Li8CoO6 (P6_3cm, #185)
functional: r²SCAN+U
ΔH_f: -1.87 eV per atom

Cu2CdGeTe2Se2 (C2)
functional: HSE06 + SOC
thermoelectric power of the undoped crystal along its lowest-resistivity direction at 600 K: -338 μV K⁻¹
thermoelectric power of the undoped crystal along its lowest-resistivity direction at 900 K: -266 μV K⁻¹
zero-doping Seebeck coefficient at 600 K in the second most conductive principal direction: -369 μV K⁻¹
zero-doping Seebeck coefficient at 900 K in the second most conductive principal direction: -238 μV K⁻¹
S (undoped, third-best conducting axis, 600 K): -379 μV K⁻¹
S (undoped, third-best conducting axis, 900 K): -188 μV K⁻¹

MgHg3Te4 (I-42m, #121)
functional: r²SCAN+rVV10
remark: without LO-TO splitting
maximum zone-center phonon frequency (no LO-TO splitting): 251 cm^-1

BaCr2O4 (Pmmn, #59), at 300 K
functional: r²SCAN+U
cubic anharmonic force as a percentage of the harmonic force at classical thermal displacements: 14
percentage share of four-phonon interactions in the scattering of heat-conducting phonons: 4
wave-like tunneling share of κ_L in percent: 3

TlSbTeSe (R3m, #160)
functional: r²SCAN+rVV10
u_rms of Tl along c at 298 K: 0.152 angstrom
root-mean-square displacement of thallium perpendicular to the c axis at 298 K: 0.153 angstrom
u_rms of Sb along c at 298 K: 0.149 angstrom
root-mean-square displacement of antimony perpendicular to the c axis at 298 K: 0.138 angstrom
u_rms of Te along c at 298 K: 0.118 angstrom
root-mean-square displacement of tellurium perpendicular to the c axis at 298 K: 0.102 angstrom

MgAlCrS4 (Imma, #74), at 600 K
functional: r²SCAN
lattice contribution to the thermal conductivity: 6.9 W m⁻¹ K⁻¹
lattice thermal conductivity κ_pure of isotopically pure material: 6.9 W m⁻¹ K⁻¹
lattice contribution to the thermal conductivity with 100 nm grains: 4.5 W m⁻¹ K⁻¹
lattice thermal diffusivity: 3.2 mm²/s
volumetric heat capacity at constant volume: 2.12 MJ/(m³ K)
specific-heat-weighted anharmonic phonon linewidth in percent of frequency: 1.9

MnSiO3 (manganese metasilicate) (Pbcn, #60), at 600 K
functional: r²SCAN+U
κ-weighted median phonon group velocity for transport along the least conductive direction: 1.4 km/s
median lifetime of phonons carrying heat along the worst-conducting direction: 0.61 ps

YGaIrO6 (P-31c, #163), at 300 K
functional: r²SCAN
κ_L ∥ a (within one 100 nm grain): 4.9 W m⁻¹ K⁻¹
intragranular κ_lat along the b axis (grain size 100 nm): 4.9 W m⁻¹ K⁻¹
κ_L ∥ c (within one 100 nm grain): 3.9 W m⁻¹ K⁻¹

AlSiTe (R-3m, #166), at 600 K
functional: r²SCAN+rVV10
κ_L ∥ a (within one 100 nm grain): 8.8 W m⁻¹ K⁻¹
intragranular κ_lat along the b axis (grain size 100 nm): 8.8 W m⁻¹ K⁻¹
κ_L ∥ c (within one 100 nm grain): 0.60 W m⁻¹ K⁻¹

K2LiBO3 (C2, #5)
functional: r²SCAN
stiffness matrix element C11: 89.1 GPa
stiffness matrix element C12: 44.4 GPa
stiffness matrix element C13: 36.9 GPa
stiffness matrix element C22: 72.2 GPa
stiffness matrix element C23: 32.7 GPa
stiffness matrix element C33: 69.0 GPa

AsPO5 (C2/c, #15), electrons as charge carriers
functional: r²SCAN + SOC
thermopower at 300 K for a doping level of 1e+18 cm⁻³: -464 μV K⁻¹
thermopower at 300 K for a doping level of 1e+19 cm⁻³: -269 μV K⁻¹
thermopower at 300 K for a doping level of 1e+20 cm⁻³: -105 μV K⁻¹
thermopower at 300 K for a doping level of 1e+21 cm⁻³: -30 μV K⁻¹

Ba2Ga2SiO7 (P2_1, #4)
functional: r²SCAN
stiffness matrix element C44: 52.1 GPa
stiffness matrix element C55: 38.9 GPa
stiffness matrix element C66: 39.7 GPa
stiffness matrix element C15: 0.0 GPa
stiffness matrix element C25: -2.7 GPa
stiffness matrix element C35: 1.7 GPa

NaYMgWO6 (P2_1, #4)
functional: r²SCAN
refractive index for light polarized at θ = 4° from z and φ = 180° from x: 1.945
refractive index for light polarized at θ = 86° from z and φ = 0° from x: 1.998
refractive index n_b (E ∥ b): 2.009

Rb2HgSnTe4 (I-42m)
functional: r²SCAN + SOC
remark: The undoped crystal's own electrons and holes change the coefficient by 10 μV/K or more up to 10¹⁸ per cm³ at 600 K and up to 10¹⁹ at 900 K, and the second set's often at heavier doping and lower temperature too. Those values, of which some even have their sign reversed, hang on the gap, and on giving electrons and holes the same relaxation time. r2SCAN usually makes a gap too narrow. HSE06 gives these bands a gap of 1.00 eV
σ_a/τ (undoped, 300 K): 8.2e-06 ×10¹⁸ per Ω m s
σ_a/τ (undoped, 600 K): 0.0094 ×10¹⁸ per Ω m s
σ_a/τ (undoped, 900 K): 0.13 ×10¹⁸ per Ω m s
ratio of c-axis electrical conductivity to relaxation time at 300 K without doping: 8.3e-06 ×10¹⁸ per Ω m s
ratio of c-axis electrical conductivity to relaxation time at 600 K without doping: 0.010 ×10¹⁸ per Ω m s
ratio of c-axis electrical conductivity to relaxation time at 900 K without doping: 0.15 ×10¹⁸ per Ω m s

CaGaIrO6 (P-31c, #163), at 300 K
functional: r²SCAN
cubic anharmonic force as a percentage of the harmonic force at classical thermal displacements: 17
percentage share of four-phonon interactions in the scattering of heat-conducting phonons: 5
wave-like tunneling share of κ_L in percent: 8

Bi2CuScS5 (Cmc2_1, #36)
functional: r²SCAN
electron–LO-phonon coupling constant α_e: 0.882
electron polaron binding energy: 24 meV
polaron effective mass m*_p (electron): 0.44 m_0
hole polaron coupling constant (Froehlich alpha): 1.54
polaronic binding energy of a hole: 42 meV
mean polar LO phonon energy: 27 meV